r2SCAN+rVV10 predicts that a single Si adatom on Mo(110) (remark: not checked against measurements) has an adsorption energy from the free atom (negative if bound) of -5.824 eV.

RPBE gives a single Mo atom adsorbed on a pseudomorphic Cu bilayer on Rh(111) (remark: the same calculation in r2SCAN+rVV10 missed its lab check on metal adatoms; the adatom is metastable, as it's lower once it enters or rearranges the surface; the program warned about an electronic state; functionals disagree on its spin; the added element's arrangement is assumed) an adsorption energy from the free atom (negative if bound) of -1.976 eV.

rev-vdW-DF2 predicts that an isolated Zr adatom on single-layer MoS₂ (remark: the same calculation in r2SCAN+rVV10 missed its lab check on metal adatoms; the adatom is metastable, as it's lower once it enters or rearranges the surface) has an adsorption energy from the free atom (negative if bound) of -3.357 eV.

RPBE predicts that a Mn monomer on Cu(111) (remark: the same calculation in r2SCAN+rVV10 missed its lab check on metal adatoms) has an adsorption energy from the free atom (negative if bound) of -2.042 eV.